amorphous SiO2 with 4.1 OH per nm², C atom (in C6H15O3Si; bonded to 2 H, O and C; one of 3 alike) of the adsorbed product of the step O-H* + Si(OEt)4 → O-Si(OEt)3* + EtOH, coverage 0.69 per nm² by PBEsol ΔSCF on r2SCAN+rVV10 geometries (remark: not checked against measurements; one small patch, and a learned potential made the glass; the surface is metastable, as it has a lower form; the product may have lower forms) -> core-level C 1s binding-energy shift (relative to C bonded to 2 H, O and C in gaseous Si(OEt)4) -0.02 eV
bare monoclinic HfO2(-111), C atom (bonded to O and 2 C, and to O of the surface) of intact adsorbed acetylacetone (enol), coverage 0.76 per nm² by PBEsol ΔSCF on r2SCAN+rVV10 geometries (remark: not checked against measurements; at best metastable, as a reacted form is lower) -> C 1s BE relative to C coordinated to O and 2 C in acetylacetone vapor (1.25, 1.43 and 1.50 Å from the adjacent heavy atoms) 0.60 eV
bare Ru(0001), C atom (in CH3; bonded to 3 H, and to 3 Ru of the surface; one of 2 alike) of reacted AlMe3 (split into CH3Al (on Ru) and 2 × CH3 (on Ru)), coverage 0.99 per nm² by r2SCAN ΔSCF on r2SCAN+rVV10 geometries (remark: not checked against measurements; other products may be lower) -> C 1s binding energy shift relative to C bonded to 3 H and Al in gas-phase trimethylaluminum, with the work function of the adsorbate-free surface added -0.23 eV, initial-state part of the C 1s shift (relative to C bonded to 3 H and Al in gaseous AlMe3, after adding the adsorbate-free surface's work function) 3.04 eV, final-state (screening) part of the C 1s shift (relative to C bonded to 3 H and Al in gaseous AlMe3, after adding the adsorbate-free surface's work function) -3.27 eV
bare Si(100), with buckled dimers (p(2×2)), C atom (in C2H6ClSi; bonded to 3 H and Si; one of 2 alike) of reacted SiMe2Cl2 (split into C2H6ClSi (on Si) and Cl (on Si)), coverage 0.85 per nm² by r2SCAN ΔSCF on r2SCAN+rVV10 geometries (remark: not checked against measurements; other products may be lower) -> core-level C 1s binding-energy shift (relative to C bonded to 3 H and Si in gaseous SiMe2Cl2) -1.26 eV, initial-state part of the C 1s shift (relative to C bonded to 3 H and Si in gaseous SiMe2Cl2) 0.30 eV, final-state (screening) part of the C 1s shift (relative to C bonded to 3 H and Si in gaseous SiMe2Cl2) -1.56 eV
O-covered Mo(110) (0.50 ML, threefold sites, 2×1), C atom (in CH3; bonded to 3 H, and to 3 Mo of the surface) of reacted InMe3 (split into CH3In (on Mo) and 2 × CH3 (on Mo)), at a coverage of 0.89/nm² by PBEsol ΔSCF on r2SCAN+rVV10 geometries (remark: not checked against measurements; other products may be lower) -> C 1s XPS chemical shift vs. gas-phase In(CH3)3 (C bonded to 3 H and In) after adding the surface's pre-adsorption work function -0.23 eV
clean β-Si3N4(0001) slab, C atom (in C2H5O; bonded to 3 H and C) of reacted EtOH (split into C2H5O (on Si) and H (on N)), at a coverage of 0.67/nm² by PBEsol ΔSCF on r2SCAN+rVV10 geometries (remark: not checked against measurements; the surface is metastable, as it has a lower form; other products may be lower) -> core-level C 1s binding-energy shift (relative to C bonded to 3 H and C in gaseous EtOH) -0.78 eV
pristine α-Al2O3(0001), C atom (bonded to H, 2 C and Ru; one of 8 alike) of intact adsorbed Ru(EtCp)2, at a coverage of 0.73/nm² by PBEsol ΔSCF on r2SCAN+rVV10 geometries (remark: not checked against measurements) -> core-level C 1s binding-energy shift (relative to C bonded to H, 2 C and Ru in gaseous Ru(EtCp)2, 1.43, 1.43 and 2.18 Å from its heavy neighbours) 0.23 eV